With RPBE//rev-vdW-DF2, we obtain for the reaction Ru(dmpd)2(g) + 11 O2(g) → Ru(s) + 8 CO2(g) + 6 CO(g) + 11 H2(g) (dmpd: 2,4-dimethylpentadienyl) (remark: this method missed its lab check, putting depositions too far uphill) a ΔE_elec of reaction of -35.71 eV, a reaction free energy at 200 °C with each gas at 1 bar of -45.95 eV, a reaction free energy at 300 °C with each gas at 1 bar of -47.66 eV and a reaction free energy at 400 °C with each gas at 1 bar of -49.38 eV. Calculations on the reaction Ni(dmap)2(g) + AlH3(N(CH3)3)(g) → NiAl(s) + 2 CH3N(CH3)CH2C(CH3)O(g) + N(CH3)3(g) + 5/2 H2(g) (dmap: 1-dimethylamino-2-propoxide) with rev-vdW-DF2 (remark: this method missed its lab check, putting depositions too far uphill) yield a ΔE_elec of reaction of -0.27 eV, a reaction free energy at 200 °C with each gas at 1 bar of -3.40 eV, a reaction free energy at 300 °C with each gas at 1 bar of -3.97 eV and a reaction free energy at 400 °C with each gas at 1 bar of -4.55 eV. Calculations on the reaction 1/2 [Cu(Me-amd)]2(g) + 5/2 H2O2(g) → Cu(s) + CH3NC(CH3)NCO(g) + 4 H2O(g) (Me-amd: N,N'-dimethylacetamidinate) with r2SCAN+rVV10//rev-vdW-DF2 (remark: this method missed its lab check, putting depositions too far uphill) yield a ΔE_elec of reaction of -7.65 eV, a reaction free energy at 200 °C with each gas at 1 bar of -9.25 eV, a reaction free energy at 300 °C with each gas at 1 bar of -9.56 eV and a reaction free energy at 400 °C with each gas at 1 bar of -9.86 eV. With r2SCAN+rVV10//rev-vdW-DF2, we obtain for the reaction 4 Ti(CH3)Cl3(g) + 3/2 N2H4(g) → TiN(s) + 3 TiCl4(g) + 4 CH3(g) + 2 NH3(g) (remark: this method missed its lab check, putting depositions too far uphill) a ΔE_elec of reaction of 0.72 eV, a reaction free energy at 200 °C with each gas at 1 bar of -1.68 eV, a reaction free energy at 300 °C with each gas at 1 bar of -2.10 eV and a reaction free energy at 400 °C with each gas at 1 bar of -2.51 eV. With rev-vdW-DF2, we obtain for the reaction Sc(MeCp)3(g) + SiH4(g) → ScSi(s) + 3 cyclo[C(CH2)CHCHCHCH](g) + 7/2 H2(g) (remark: this method missed its lab check, putting depositions too far uphill) a ΔE_elec of reaction of 5.39 eV, a reaction free energy at 200 °C with each gas at 1 bar of 1.93 eV, a reaction free energy at 300 °C with each gas at 1 bar of 1.32 eV and a reaction free energy at 400 °C with each gas at 1 bar of 0.71 eV. Calculations on the reaction Rh(C2H4)2(acac)(g) + 3/14 CH3OH(g) → Rh(s) + 5/7 Hacac(g) + 17/7 C2H4(g) + 3/14 HCHO(g) + 4/7 CO(g) (Hacac: acetylacetone (enol), acac: acetylacetonate) with rev-vdW-DF2 (remark: this method missed its lab check, putting depositions too far uphill) yield a ΔE_elec of reaction of 1.24 eV, a reaction free energy at 200 °C with each gas at 1 bar of -1.05 eV, a reaction free energy at 300 °C with each gas at 1 bar of -1.47 eV and a reaction free energy at 400 °C with each gas at 1 bar of -1.89 eV. Calculations on the reaction WOCl4(g) + 8/17 (CH3)3CNH2(g) → W(s) + 5/17 CH3CCH(g) + CO(g) + 4/17 N2(g) + 4 HCl(g) with optB88-vdW//rev-vdW-DF2 (remark: this method missed its lab check, putting depositions too far uphill) yield a ΔE_elec of reaction of 4.89 eV, a reaction free energy at 200 °C with each gas at 1 bar of 1.64 eV, a reaction free energy at 300 °C with each gas at 1 bar of 1.07 eV and a reaction free energy at 400 °C with each gas at 1 bar of 0.50 eV. With rev-vdW-DF2, we obtain for the reaction Ni(EtCp)2(g) + SiH3CH3(g) → NiSi(s) + 2 cyclo[C(CHCH3)CHCHCHCH](g) + 1/2 C2H4(g) + 3 H2(g) (remark: this method missed its lab check, putting depositions too far uphill) a ΔE_elec of reaction of 1.16 eV, a reaction free energy at 200 °C with each gas at 1 bar of -1.43 eV, a reaction free energy at 300 °C with each gas at 1 bar of -1.87 eV and a reaction free energy at 400 °C with each gas at 1 bar of -2.32 eV. Calculations on the reaction Ni(Me-amd)2(g) + Al(C2H5)3(g) → Ni(s) + Al(Me-amd)(C2H5)2(g) + CH3NC(CH3)NCH2(g) + C2H6(g) (Me-amd: N,N'-dimethylacetamidinate) with r2SCAN+rVV10//rev-vdW-DF2 (remark: this method missed its lab check, putting depositions too far uphill) yield a ΔE_elec of reaction of -1.84 eV, a reaction free energy at 200 °C with each gas at 1 bar of -2.50 eV, a reaction free energy at 300 °C with each gas at 1 bar of -2.63 eV and a reaction free energy at 400 °C with each gas at 1 bar of -2.76 eV.